Computed values

Compound	Space group	Case	Theory	Remark	Result
inward diffusion of S at the ferromagnetic Co(0001) surface	-	S at 2.1 atoms/nm², initial state the most stable surface site, final state the most stable site 2.15–4.3 Å beneath the surface	rev-vdW-DF2	not checked against measurements; the saddle leads to a state with a displaced host atom	zero-point-exclusive overall barrier height 4.76 eV; ΔE_ZPE (transition state minus initial state) -0.01 eV; pre-exponential factor at 300 °C 4.1e+12 s⁻¹
gaseous Nb(tBu)F4⁺	-	doublet, cation of: (tert-butyl)tetrafluoroniobium	ωB97X-D3(BJ)	the ion is at best metastable	q_Hirshfeld(Nb) 1.24 e; sum of Hirshfeld atomic charges over the CMe₃ group 0.37 e; least positive fluorine partial atomic charge (Hirshfeld) -0.16 e; maximum Hirshfeld partial charge among the F atoms -0.15 e; Nb Hirshfeld spin population 0.17; stockholder spin population of the tert-butyl ligand 0.77
the reaction CH3CH2OH* → CH2CH2OH* + H* on Ru(0001) precovered with 2.9 CH2CHCH2 per nm²	-	1.02 nm² cell	rev-vdW-DF2	this method missed its lab check on clean surfaces' barriers	activation energy from the adsorbed reactant 0.84 eV; reverse barrier referenced to the products adsorbed separately 1.00 eV
ordered Hf0.5Zr0.5O2	Pc	O self-interstitial paired with Si replacing Hf, polar orthorhombic phase, Hf and Zr in alternate (001) planes, charge -1, spin 1/2, about C1 symmetry, nucleus: O with 1 Si at 1.75 Å, 1 O at 1.98 Å and 2 Zr at 2.14 to 2.29 Å, part of the defect and with the most spin	PBEsol on HSE06 geometries	this charge is never the stable one; the sign means little, as η is near 1	¹⁷O quadrupole coupling constant -4.69 MHz
polar orthorhombic (Pca21) ZrO2 with N on 1.56% of the anion sites and H on 1.56% of the anion sites	-	stress-free, Zr32O62NH cell, uniform polarization reversal with oxygen crossing the cation planes, through Pbcm	DFT-LDA	the same calculation in r2SCAN+rVV10 missed its lab check; real films switch at far lower fields	intrinsic coercive field from the maximum slope of the switching path, forward 16.0 MV/cm; homogeneous-switching coercive field from the path's steepest slope, backward 15.5 MV/cm
splitting of CCHCHCHCO* into co-products CHCHCHC* and CO* on the (100) face of rhodium	-	-	rev-vdW-DF2	-	length of the breaking C-C bond at the TS 1.77 Å; imaginary frequency of the transition state (magnitude, rigid slab) 406 cm⁻¹; net atomic Bader charges summed over the adsorbate in the transition state -0.66 e; ZPE difference between transition state and initial state -0.05 eV
reaction SiF4* → SiF3* + F* on Si-terminated Mo3Si(110) precovered with 14.8 F per nm²	-	slab area 1.35 × 10⁻¹⁴ cm² per cell	rev-vdW-DF2	this method missed its lab check on clean surfaces' barriers; the surface itself rearranges; the layer rearranges into a lower form than its reference; the layer has a lower arrangement that the search missed; the barrier may be too high, as the path starts above the reactants' lowest state; counts from the reactant's rearranged layer; the top may be too high, as its layer is in a higher form than the reactant's; may include a further rebuilding of the surface	activation energy from the adsorbed reactant 2.58 eV
amorphous In2O3	-	O atom (bonded to 4 In; 3.20 Å from the defect) at an O vacancy (charge +2; the missing O was bonded to 4 In; nearest metals In at 2.4 Å, In at 2.4 Å, In at 2.4 Å, In at 2.5 Å and In at 3.1 Å)	r2SCAN meta-GGA	not checked against measurements; a learned potential made the glass; without the cell's charged background, about 0.2 eV higher per unit of positive charge; with the core hole its sign may differ	initial-state contribution to the O 1s binding energy shift from the average over O atoms in the defect-free film 0.11 eV; initial-state chemical shift of the O 1s XPS binding energy from the same atom's defect-free value 0.30 eV